DFT results

Formula; Symmetry; Case; Method; Remark; Result
decomposition of surface-bound O3 to surface-bound O2 and O on Rh(111) with 9.9 coadsorbed CO per nm²; -; supercell area of 1.01 nm²; r²SCAN+rVV10//rev-vdW-DF2; "the same calculation in rev-vdW-DF2 missed its lab check on clean surfaces' barriers; it may split as it lands; the slab's lower magnetic state isn't used"; activation barrier from the adsorbed reactant 0.02 eV
magnesium oxide; -; O vacancy next to a B-for-Mg substitution, charge +1, atom: O with 1 B at 1.43 Å and 4 Mg at 2.15 to 2.25 Å, 1.4 Å from the defect; r²SCAN ΔSCF; such values missed their lab check; "core-level O 1s binding-energy shift (relative to the perfect crystal) 1.92 eV; initial-state part of the O 1s shift (relative to the perfect crystal) 2.09 eV; final-state (screening) part of the O 1s shift (relative to the perfect crystal) -0.17 eV"
bare Ga2O3(010) in its β phase; -; ordered monolayer of the thiol C12H26S (R-SH → RS* + H*, R = dodecyl, H* on a surface anion); rev-vdW-DF2; "not checked against measurements; the uncoated surface has a lower, rebuilt form; a small difference, which magnifies errors"; reaction energy per added molecule (on going from 1.46 to 2.91 per nm², negative if favourable) -2.7 eV
a-In–Ga–Zn–O with cation ratio In:Ga:Zn = 1:4:1; -; "O atom (of a hydroxyl; neighbours Ga at 1.97 Å (which has 5 O), In at 2.15 Å (6 O), Zn at 2.21 Å (5 O); H at 0.997 Å; 1.0 Å from the defect) at interstitial H (charge +1; as a hydroxyl; nearest metals Zn at 2.5 Å, Ga at 2.6 Å, In at 2.6 Å, Ga at 2.8 Å and Ga at 2.8 Å)"; HSE06 ΔSCF on r²SCAN geometries; "a learned potential made the glass; includes a lasting rearrangement of the glass; without the cell's charged background, about 0.2 eV higher per unit of positive charge"; core-level O 1s binding-energy shift (relative to its element's mean in the defect-free film) 1.17 eV
amorphous In-Ga-Zn oxide (In:Ga:Zn = 2:3:1); -; "O atom (neighbours Ga at 1.96 Å (which has 5 O), Zn at 2.06 Å (5 O), In at 2.11 Å (5 O), In at 2.32 Å (5 O); 2.42 Å from the defect) at an O vacancy (charge +2; the missing O was bonded to 2 In, 1 Ga and 1 Zn; nearest metals In at 2.1 Å, Ga at 2.2 Å, In at 2.3 Å, Zn at 2.6 Å and In at 3.2 Å)"; r²SCAN ΔSCF; "not checked against measurements; a learned potential made the glass; without the cell's charged background, about 0.2 eV higher per unit of positive charge"; core-level O 1s binding-energy shift (relative to its element's mean in the defect-free film) 0.55 eV
Al(N(CH3)2)(acac) adsorbed on Al/Ru-terminated RuAl(110); -; acac: acetylacetonate; rev-vdW-DF2; -; "Al-N bond length within the adsorbate 1.90 Å; C-N bond length within the adsorbate 1.47 Å"
the reaction N2H4* → NH2NH* + H* on Ru(10-15) precovered with 1.8 (Cp) per nm²; -; 1.69 nm² cell; RPBE//rev-vdW-DF2; the clean surface's cell may differ in width; energy of the transition state less that on the clean surface, both relative to the gas 0.41 eV
boron arsenide; F-43m, #216; Li interstitial at the As-core 90° Shockley partial dislocation, Burgers vector 1/6⟨112⟩, line along ⟨110⟩, glide plane (111), core structure: glide set, with the double-period reconstruction, one defect per 13.5 Å of line; HSE06 on r²SCAN geometries; "not checked against measurements; includes the potential of a charged line, which depends on the cell; an electronic state is unsure"; transition level above the bulk valence band (+1/-2, at the core) 0.48 eV